Simulation summary

DFT-PBEsol run on hexagonal Co1 Mn2 N1 (No. 187) finished: electronic DOS in a window of about ±0.2 eV centered on the Fermi energy = 1.127 states/eV per atom, mean Fermi velocity ⟨vF⟩ = 2.320 10⁵ m/s, spin polarisation in the vicinity of the Fermi level = 19.21 %, maximum atom-resolved spin moment = 1.002 μ_B